Calculated properties

Within r2SCAN+U, K2CuCl2F2 [Cmce, No. 64] is found to have a mean Bader basin volume (K) of 19.0 Å³, a mean Bader basin volume (Cu) of 10.0 Å³, a mean Bader basin volume (Cl) of 32.2 Å³ and a mean Bader basin volume (F) of 13.9 Å³.
Within DFT-r2SCAN, La2ZnSi3 [P-6m2, No. 187] is found to have a mean Bader basin volume (La) of 22.8 Å³, a mean Bader basin volume (Zn) of 18.6 Å³ and a mean Bader basin volume (Si) of 22.5 Å³.
Pd9PtSn2 [P4/mmm, No. 123] was studied in DFT-r2SCAN, where its mean Bader basin volume (Pd) equals 15.6 Å³, its mean Bader basin volume (Pt) equals 17.5 Å³ and its mean Bader basin volume (Sn) equals 15.2 Å³.
Within DFT-r2SCAN, Ti3TaFe2 [P4/mmm, No. 123] is found to have a mean Bader basin volume (Ti) of 10.3 Å³, a mean Bader basin volume (Ta) of 22.5 Å³ and a mean Bader basin volume (Fe) of 16.9 Å³.
LuO(IO3) [Pca21] was studied in r2SCAN+rVV10, where its mean Bader basin volume (Lu) equals 12.0 Å³, its mean Bader basin volume (I) equals 14.7 Å³ and its mean Bader basin volume (O) equals 13.4 Å³.
Within DFT-r2SCAN, LiScCr2O8 [I-4m2, No. 119] is found to have a mean Bader basin volume (Li) of 3.4 Å³, a mean Bader basin volume (Sc) of 8.4 Å³, a mean Bader basin volume (Cr) of 6.9 Å³ and a mean Bader basin volume (O) of 14.1 Å³.
NaTlHgCl4 [P2_1/m, No. 11] was studied in r2SCAN+rVV10, where its mean Bader basin volume (Na) equals 9.9 Å³, its mean Bader basin volume (Tl) equals 31.2 Å³, its mean Bader basin volume (Hg) equals 22.8 Å³ and its mean Bader basin volume (Cl) equals 32.5 Å³.
Zr2Ga [P-62m, No. 189] was studied in DFT-r2SCAN, where its mean Bader basin volume (Zr) equals 18.6 Å³ and its mean Bader basin volume (Ga) equals 24.9 Å³.
Ca6Sb3O2 [I4/mmm, No. 139] was studied in r2SCAN+rVV10, where its mean Bader basin volume (Ca) equals 14.1 Å³, its mean Bader basin volume (Sb) equals 51.4 Å³ and its mean Bader basin volume (O) equals 17.5 Å³.
Within DFT-r2SCAN, Ba2Ru3O9(OH) [P2_12_12_1, No. 19] is found to have a mean Bader basin volume (Ba) of 24.0 Å³, a mean Bader basin volume (Ru) of 9.9 Å³, a mean Bader basin volume (O) of 13.4 Å³ and a mean Bader basin volume (H) of 2.6 Å³.
ZrNb2Ga2 [P4/mbm, No. 127] was studied in DFT-r2SCAN, where its mean Bader basin volume (Zr) equals 16.0 Å³, its mean Bader basin volume (Nb) equals 17.9 Å³ and its mean Bader basin volume (Ga) equals 18.1 Å³.
TlNi(SO4)2 [C2/m, No. 12] was studied in r2SCAN+U, where its mean Bader basin volume (Tl) equals 29.8 Å³, its mean Bader basin volume (Ni) equals 8.0 Å³, its mean Bader basin volume (S) equals 3.6 Å³ and its mean Bader basin volume (O) equals 14.9 Å³.